First-principles data

r2SCAN meta-GGA run on ZnRuGa (Pmmm) finished: electron-phonon resistivity at 300 K = 8.3 micro-ohm cm
r2SCAN meta-GGA run on TaWMoAs₃ (R3), in the TaWMoP₃ lattice finished: electron-phonon resistivity at 300 K = 14.3 micro-ohm cm
DFT (PBEsol) run on MoV₂C₂ (R3̄m) finished: electron-phonon resistivity at 300 K = 30.9 micro-ohm cm
r2SCAN meta-GGA run on Nb₄WC₂N₃ (P6̄m2) finished: electron-phonon resistivity at 300 K = 29.7 micro-ohm cm
r2SCAN meta-GGA run on Hf2CSb (R-3m) finished: electron-phonon resistivity at 300 K = 33.0 micro-ohm cm
r2SCAN meta-GGA run on BaRhZn₂ (R3m), in the BaRhCu₂ lattice finished: electron-phonon resistivity at 300 K = 40.9 micro-ohm cm
DFT (PBEsol) run on Sr₂PtAu (P4/mmm) finished: electron-phonon resistivity at 300 K = 13.2 micro-ohm cm
r2SCAN meta-GGA run on TaMo₄ (I4/mmm) finished: electron-phonon resistivity at 300 K = 5.0 micro-ohm cm